First-principles data

We ran rigid-ion Morse (force field) on cubic ordered Ba0.75Sr0.25O (Pm-3m) (uniaxial strain ε = +1.5% along [001]) and found that its mean atomic volume is 20 Å^3/atom.